Calculated properties

* an adlayer of atomic Si on Rh(100), 1.16 nm² cell: optB88-vdW//rev-vdW-DF2 mean energy of formation per adsorbate from SiH₄(g) and H₂(g) at 0.9 per nm² -2.12 eV, mean energy of formation per adsorbate from SiH₄(g) and H₂(g) at 2.6 per nm² -2.10 eV, mean energy of formation per adsorbate from SiH₄(g) and H₂(g) at 5.2 per nm² -2.03 eV, mean energy of formation per adsorbate from SiH₄(g) and H₂(g) at 7.7 per nm² -1.82 eV, mean energy of formation per adsorbate from SiH₄(g) and H₂(g) at 13.8 per nm² -1.16 eV, mean energy of formation per adsorbate from SiH₄(g) and H₂(g) at 17.2 per nm² -0.94 eV
* layer of adsorbed C₂H₅ on the Al/Cu-terminated (001) facet of η2-CuAl (lattice axes ordered b < c < a), 1.23 nm² cell: RPBE//rev-vdW-DF2 (remark: not checked against measurements) mean energy of formation per adsorbate from CH₄(g) and H₂(g) at 0.8 per nm² 1.21 eV, mean energy of formation per adsorbate from CH₄(g) and H₂(g) at 2.4 per nm² 1.27 eV, mean energy of formation per adsorbate from CH₄(g) and H₂(g) at 3.2 per nm² 1.29 eV, mean energy of formation per adsorbate from CH₄(g) and H₂(g) at 4.1 per nm² 1.37 eV, mean energy of formation per adsorbate from CH₄(g) and H₂(g) at 4.9 per nm² 1.50 eV, mean energy of formation per adsorbate from CH₄(g) and H₂(g) at 5.7 per nm² 1.63 eV
* Cl/Ni₂Al₃(10-11) adlayer system with atomic Cl on the Al termination, 1.21 nm² cell: RPBE//rev-vdW-DF2 (remark: not checked against measurements; the surface itself rearranges) average formation energy per adsorbate at a coverage of 11.6 nm⁻², relative to gas-phase Cl₂ -1.65 eV
* CH₃C adsorbed on Ir(100), 1.19 nm² cell: optB88-vdW//rev-vdW-DF2 mean energy of formation per adsorbate from CH₄(g) and H₂(g) at 0.8 per nm² 0.69 eV, mean energy of formation per adsorbate from CH₄(g) and H₂(g) at 3.4 per nm² 0.70 eV, mean energy of formation per adsorbate from CH₄(g) and H₂(g) at 5.0 per nm² 0.77 eV, mean energy of formation per adsorbate from CH₄(g) and H₂(g) at 6.7 per nm² 0.82 eV, mean energy of formation per adsorbate from CH₄(g) and H₂(g) at 7.6 per nm² 0.96 eV, mean energy of formation per adsorbate from CH₄(g) and H₂(g) at 8.4 per nm² 1.10 eV
* NH₂ adsorbed on Al/Ru-terminated RuAl(110), 1.01 nm² cell: rev-vdW-DF2 (remark: not checked against measurements) mean energy of formation per adsorbate from NH₃(g) and H₂(g) at 1.0 per nm² -0.64 eV, mean energy of formation per adsorbate from NH₃(g) and H₂(g) at 3.9 per nm² -0.54 eV, mean energy of formation per adsorbate from NH₃(g) and H₂(g) at 5.9 per nm² -0.50 eV, mean energy of formation per adsorbate from NH₃(g) and H₂(g) at 7.9 per nm² -0.46 eV, mean energy of formation per adsorbate from NH₃(g) and H₂(g) at 9.9 per nm² -0.39 eV, mean energy of formation per adsorbate from NH₃(g) and H₂(g) at 11.8 per nm² -0.34 eV
* adlayer of HfCp on Hf/N-terminated HfN(100), 1.54 nm² cell: rev-vdW-DF2 (remark: not checked against measurements) adsorbate formation energy averaged over the layer, 0.6 nm⁻², with chemical potentials set by Hf(s), CH₄(g) and H₂(g) 5.21 eV, adsorbate formation energy averaged over the layer, 2.6 nm⁻², with chemical potentials set by Hf(s), CH₄(g) and H₂(g) 3.94 eV, adsorbate formation energy averaged over the layer, 3.9 nm⁻², with chemical potentials set by Hf(s), CH₄(g) and H₂(g) 4.18 eV, adsorbate formation energy averaged over the layer, 4.5 nm⁻², with chemical potentials set by Hf(s), CH₄(g) and H₂(g) 4.39 eV, adsorbate formation energy averaged over the layer, 5.2 nm⁻², with chemical potentials set by Hf(s), CH₄(g) and H₂(g) 4.73 eV
* adlayer of dmap on Al-terminated NiAl(100), 1.49 nm² cell, dmap: 1-dimethylamino-2-propoxide: optB88-vdW//rev-vdW-DF2 (remark: not checked against measurements; a forced packing, past saturation) mean energy of formation per adspecies at a surface density of 5.4 nm⁻², relative to CH₄, H₂O, NH₃ and H₂ gases 3.10 eV, mean energy of formation per adspecies at a surface density of 6.0 nm⁻², relative to CH₄, H₂O, NH₃ and H₂ gases 3.58 eV
* an adlayer of CH3C on Al/Cu-terminated θ-CuAl2(101), 1.41 nm² cell: rev-vdW-DF2 (remark: not checked against measurements) mean energy of formation per adsorbate from CH₄(g) and H₂(g) at 0.7 per nm² 2.45 eV
* I/D0_23-ZrAl₃(110) (Al-terminated), with I as atoms, 1.47 nm² cell: RPBE//rev-vdW-DF2 (remark: not checked against measurements; the surface itself rearranges) average formation energy per adsorbate at a coverage of 6.1 nm⁻², relative to gas-phase I2 -1.18 eV, average formation energy per adsorbate at a coverage of 6.8 nm⁻², relative to gas-phase I2 -1.06 eV
* N/Ti₅Si₃(0001) adlayer system with atomic N on the mixed Si/Ti termination, 1.44 nm² cell: rev-vdW-DF2 (remark: not checked against measurements; the surface itself rearranges) average formation energy per adsorbate at a coverage of 8.3 nm⁻², relative to gas-phase N₂ -2.13 eV, average formation energy per adsorbate at a coverage of 18.8 nm⁻², relative to gas-phase N₂ -1.48 eV